Computed values

| Crystal | System | Functional | Remark | ⁶⁹Ga quadrupole coupling constant [MHz] | net unpaired spin inside the atomic Voronoi polyhedron [electrons] |
|---|---|---|---|---|---|
| alpha-GaN | Li_{Ga}–Sc_{Ga}, charge -1, spin 1/2, about C1 symmetry, nucleus: Ga with 4 N at 1.93 to 1.95 Å, 1.94 Å from the atom with the most spin, the higher in isotropic coupling's size of 2 such | r2SCAN on HSE06 geometries | - | 12.3 | -0.007 |
| monoclinic Ga2O3 | C_{O}–S_{O}, charge +1, spin 1/2, on the O site with 3 Ga at a mean 1.91 Å and the O site with 3 Ga at a mean 1.91 Å, about C1 symmetry, nucleus: Ga with 5 O at 1.92 to 2.02 Å, 2.64 Å from the atom with the most spin | PBEsol on HSE06 geometries | this charge is never the stable one | 30.8 | 0.030 |